Calculated properties

LuNbO4 (P2/c), (001) surface, 5.2 Å film
functional: r2SCAN+rVV10
ionization energy: 7.63 eV

diaspore (HAlO2), (110) face, t_film = 6.9 Å
functional: PBE+D4
ionization energy: 5.90 eV

Janus PtSSe (P3m1, No. 156), free-standing 2D crystal, 2L
functional: DFT-LDA
remark: doubtful
ionization energy: 5.91 eV

boron nitride(110) (F-43m, No. 216), t_film = 5.1 Å
functional: PBE0@PBE
ionization energy: 7.79 eV

PbBr2 (Cmce), sheet, 2 layers
functional: DFT-LDA
ionization energy: 6.96 eV

Al1 In2 P1 Sb2(010) (Cm, No. 8), t_film = 8.8 Å
functional: DFT-LDA
ionization energy: 5.11 eV

InGaAlAs3 (P3m1), (11-20) surface, 4.1 Å film
functional: HSE06@PBE
ionization energy: 5.70 eV

Cd2SeTe (P3m1), (11-20) surface, 8.9 Å film
functional: DFT (PBEsol)
ionization energy: 5.59 eV

Cd2 Hg1 S2 Se1(11-20) (P3m1, No. 156), t_film = 4.2 Å
functional: DFT (PBEsol)
ionization energy: 5.72 eV

zincblende boron phosphide(110) (F-43m, No. 216), t_film = 6.4 Å
functional: AM05
ionization energy: 5.62 eV

Br1 Cl5 Mg3, free-standing 2D crystal
functional: HSE06 hybrid DFT
ionization energy: 8.79 eV

GeSiO4 (C2221), (110) surface, 10.2 Å film
functional: HSE06@PBE
ionization energy: 9.73 eV

ordered In0.5Ga0.5S (R3m, No. 160), free-standing 2D crystal, 3L
functional: PBE+D3(BJ)
remark: doubtful
ionization energy: 6.31 eV

Ba1 O6 Sb1 Ta1(11-20) (P312, No. 149), t_film = 8.1 Å
functional: DFT (PBEsol)
ionization energy: 7.30 eV

C3 Ge1 Pb3 Sn1(11-20) (P3m1, No. 156), t_film = 3.9 Å
functional: DFT (PBEsol)
ionization energy: 4.77 eV

hexagonal lanthanum oxide(10-11), t_film = 8.9 Å
functional: DFT (PBEsol)
ionization energy: 2.35 eV

LaAgOS (P4/nmm), (100) surface, 8.2 Å film
functional: DFT (PBEsol)
ionization energy: 4.00 eV

orthorhombic BaI2 (Pnma), (001) surface, 10.6 Å film
functional: DFT (PBEsol)
ionization energy: 6.62 eV

In4Te2SeS (Cm), sheet, 1 layer
functional: DFT-LDA
remark: doubtful
ionization energy: 5.38 eV

Bi3 Sb1 Te6 (Pm, No. 6), free-standing 2D crystal, thickness 1 layer
functional: PBE+D3(BJ)
ionization energy: 5.20 eV

Mg5 O6 Zn1(10-10) (P31m, No. 157), t_film = 9.9 Å
functional: DFT (PBE)
ionization energy: 5.55 eV

Ca1 I6 La1 Na1(11-20) (P312, No. 149), t_film = 11.9 Å
functional: DFT (PBE)
ionization energy: 6.39 eV

I6 Na2 Re1, free-standing 2D crystal
functional: HSE06 hybrid DFT
ionization energy: 7.01 eV

bismuth telluride, silicon substitutional on bismuth in a sheet, 7.14% Si substitution
functional: DFT (PBEsol)
ionization energy: 4.96 eV